Computed values

ScAuO3 (space group Cmmm), neutral Sc monovacancy, 30-atom cell by AM05 (remark: doubtful: the moment doesn't fit the electron count, so bands are partly filled on this k-mesh) -> total magnetic moment per cell 2.773 Bohr magnetons, maximum spin magnetic moment on a single atom 0.473 Bohr magnetons
ordered Mg0.125Zn0.875O (space group I-42m) by HSE03 -> theoretical widest band gap in the vicinity of the Fermi level 2.444 eV, theoretical E_gap (HOMO-LUMO) 2.444 eV
V3RuCN (space group C2) by DFT-PBEsol (remark: doubtful: the average over energy may be far from the value at the Fermi level itself, and can even change the other way) -> electronic density of states near the Fermi level (within about 0.4 eV) 0.682 states/eV per atom
SrAu2In (space group R-3m), Cd substituting for In, 1 in 8 by DFT-r2SCAN -> electronic density of states near the Fermi level (within about 0.4 eV) 0.439 states/eV per atom
Ti2Rh6B (space group Fm-3m) by DFT-HSE06 -> electronic density of states near the Fermi level (within about 0.4 eV) 0.421 states/eV per atom
Cs2Ni3S4 (space group Fmmm), neutral S interstitial, 36-atom cell, from the pure elements by SevenNet-l3i5 (machine-learned potential) -> defect formation enthalpy ΔHf 0.71 eV
ordered GeSe0.5Te0.5 (space group Pmc21), nanosheet, 3 layers by DFT (LDA) (remark: doubtful: the cells may differ in a second way, such as a distortion that only some of them made, so their differences needn't come from the stated change) -> theoretical minimum direct energy gap 0.397 eV
Mg2Cd4SeS4Te (space group Cm) by DFT-PBEsol -> average volume per atom 26.1 Å^3/atom